Cs2TeO2F4 (C2/m), (010) surface, 6.3 Å film; r²SCAN; ionization energy 6.03 eV
Al4GaN3As2 (P1); PET-OMat-S+D3(BJ) (machine-learned potential); formation energy -0.72 eV per atom
CaMgInZn4 (I-4m2); PET-MAD-S 1.6 (machine-learned potential); volume 19.2 Å³ per atom
YScCu2Ga2 (P-3m1); GGA-PBEsol; lowest optical phonon at the zone centre (negative if imaginary) 82.60 cm⁻¹
CdAl2Te4 (P-42m), Mg substituting for Al, 1 in 8; MACE-MPA-0 (machine-learned potential); substitution energy -0.54 eV
CaCu2O3 (Pmmn), (100) surface, 4.1 Å film; SG4 (remark: doubtful: it includes the strain energy of another functional's geometry); surface energy 0.81 J/m²
NbAl (P4/nmm); GGA-PBEsol; volume 17.0 Å³ per atom
SrSeO3 (Pnma), (100) surface, 12.5 Å thick film; HSE; calculated band gap 5.19 eV
Sc3Rh2Pt (P4/mmm); HSE (remark: doubtful: it includes the strain energy of another functional's geometry); formation energy -1.29 eV per atom
HfV8Mo3 (P3m1), neutral molybdenum vacancy defect (Va(Mo)) (next to 4 Mo and 12 V), 36-atom supercell; r²SCAN; mean outward shift of the defect site's first shell of neighbours 0.008 Å; largest shift of a host atom 0.081 Å
ordered NaCdAs0.25P0.75 (P-43m); PET-MAD-S 1.6 (machine-learned potential); volume 21.9 Å³ per atom
CaO2 (C2/c), (010) surface, 7.1 Å thick film; DFT-LDA (remark: doubtful: it includes the strain energy of another functional's geometry); surface energy 1.39 J/m²